First-principles data

When MnNiPd<sub>3</sub> (space group Cmcm) is calculated with DFT (r2SCAN), the Mn 3d partial density of states at the Fermi level per eV per Mn atom is 0.20, the Ni 3d partial density of states at the Fermi level per eV per Ni atom is 1.01 and the Pd 4d partial density of states at the Fermi level per eV per Pd atom is 0.38.
We ran DFT (r2SCAN) on Cs(Cl<sub>2</sub>)(NO<sub>3</sub>)<sub>2</sub> (space group P-1) and found that its N 2p partial density of states at the Fermi level per eV per N atom is 0.001, its Cl 3p partial density of states at the Fermi level per eV per Cl atom is 0.14 and its O 2p partial density of states at the Fermi level per eV per O atom is 0.86.
When Sr2Zn5Ge (space group Cmcm) is calculated with DFT (r2SCAN), the Sr 4d partial density of states at the Fermi level per eV per Sr atom is 0.85, the Zn 3d partial density of states at the Fermi level per eV per Zn atom is 0.009, the Ge 4s partial density of states at the Fermi level per eV per Ge atom is 0.027 and the Ge 4p partial density of states at the Fermi level per eV per Ge atom is 0.67.
We ran r2SCAN+rVV10 on CaMn<sub>8</sub>S<sub>16</sub> (space group P-3m1) and found that its Ca 3d partial density of states at the Fermi level per eV per Ca atom is 0.096, its Mn 3d partial density of states at the Fermi level per eV per Mn atom is 0.31 and its S 3p partial density of states at the Fermi level per eV per S atom is 0.22.
When ordered Hf<sub>0.5</sub>Ti<sub>1.5</sub>Rh (space group P4mm) is calculated with DFT (r2SCAN), the Hf 5d partial density of states at the Fermi level per eV per Hf atom is 0.40, the Ti 3d partial density of states at the Fermi level per eV per Ti atom is 0.47 and the Rh 4d partial density of states at the Fermi level per eV per Rh atom is 0.24.
When SrCu<sub>2</sub>GaF<sub>8</sub> (space group P-1) is calculated with r2SCAN+U, the Sr 4d partial density of states at the Fermi level per eV per Sr atom is 0.019, the Cu 3d partial density of states at the Fermi level per eV per Cu atom is 2.32, the Ga 4s partial density of states at the Fermi level per eV per Ga atom is 0.017, the Ga 4p partial density of states at the Fermi level per eV per Ga atom is 0.015 and the F 2p partial density of states at the Fermi level per eV per F atom is 0.096.
We ran DFT (r2SCAN) on MgNi2Sn (space group P63/mmc) and found that its Ni 3d partial density of states at the Fermi level per eV per Ni atom is 0.58, its Sn 5s partial density of states at the Fermi level per eV per Sn atom is 0.038 and its Sn 5p partial density of states at the Fermi level per eV per Sn atom is 0.40.
We ran DFT (r2SCAN) on Sr<sub>8</sub>Pt<sub>2</sub>Au<sub>3</sub> (space group Cmmm) and found that its Sr 4d partial density of states at the Fermi level per eV per Sr atom is 0.67, its Pt 5d partial density of states at the Fermi level per eV per Pt atom is 0.086 and its Au 5d partial density of states at the Fermi level per eV per Au atom is 0.030.
We ran DFT (r2SCAN) on CeRh4B4 (space group P42/nmc) and found that its Ce 5d partial density of states at the Fermi level per eV per Ce atom is 0.45, its Ce 4f partial density of states at the Fermi level per eV per Ce atom is 1.89, its Rh 4d partial density of states at the Fermi level per eV per Rh atom is 0.49 and its B 2p partial density of states at the Fermi level per eV per B atom is 0.24.
When GdTl (space group P4/mmm) is calculated with DFT (r2SCAN), the Gd 5d partial density of states at the Fermi level per eV per Gd atom is 0.77, the Gd 4f partial density of states at the Fermi level per eV per Gd atom is 0.044, the Tl 6s partial density of states at the Fermi level per eV per Tl atom is 0.038 and the Tl 6p partial density of states at the Fermi level per eV per Tl atom is 0.33.
We ran DFT (r2SCAN) on Mo8Cr (space group I4/mmm) and found that its Mo 4d partial density of states at the Fermi level per eV per Mo atom is 0.38 and its Cr 3d partial density of states at the Fermi level per eV per Cr atom is 0.50.
We ran r2SCAN+rVV10 on GeTe (space group R-3m) and found that its Ge 4s partial density of states at the Fermi level per eV per Ge atom is 0.011, its Ge 4p partial density of states at the Fermi level per eV per Ge atom is 0.024, its Te 5s partial density of states at the Fermi level per eV per Te atom is 0.003 and its Te 5p partial density of states at the Fermi level per eV per Te atom is 0.025.
When RbPbMn2I8 (space group P-3) is calculated with r2SCAN+U+rVV10, the Pb 6s partial density of states at the Fermi level per eV per Pb atom is 0.22, the Pb 6p partial density of states at the Fermi level per eV per Pb atom is 0.022, the Mn 3d partial density of states at the Fermi level per eV per Mn atom is 0.14 and the I 5p partial density of states at the Fermi level per eV per I atom is 0.63.
When FeAgAl<sub>2</sub> (space group P4/mmm) is calculated with DFT (r2SCAN), the Fe 3d partial density of states at the Fermi level per eV per Fe atom is 0.53, the Ag 4d partial density of states at the Fermi level per eV per Ag atom is 0.053 and the Al 3p partial density of states at the Fermi level per eV per Al atom is 0.18.
When HoMn<sub>12</sub> (space group I-4m2) is calculated with DFT (r2SCAN), the Ho 5d partial density of states at the Fermi level per eV per Ho atom is 0.50 and the Mn 3d partial density of states at the Fermi level per eV per Mn atom is 0.27.
We ran r2SCAN+rVV10 on Sn<sub>3</sub>SeS<sub>3</sub> (space group P2<sub>1</sub>/m) and found that its Sn 5s partial density of states at the Fermi level per eV per Sn atom is 0.017, its Sn 5p partial density of states at the Fermi level per eV per Sn atom is 0.006, its Se 4p partial density of states at the Fermi level per eV per Se atom is 0.014 and its S 3p partial density of states at the Fermi level per eV per S atom is 0.020.